According to PBEsol ΔSCF on r²SCAN+rVV10 geometries, a surface Ag atom (bonded to 9 Ag, and to Cl of the adsorbate; level with the adsorbate-free surface's top heavy atom; one of 3 alike) beside the adsorbed product of the step TiCl4 → TiCl3* + Cl* on bare Ag(111) (coverage 0.87 per nm²) (remark: its lab check passed, but had no case like this; the product may have lower forms) has an Ag 3d5/2 BE (vs. EF, one-point calibration to experiment) of 368.10 eV and an Ag 3d5/2 core-level shift with respect to the substrate line of -0.22 eV.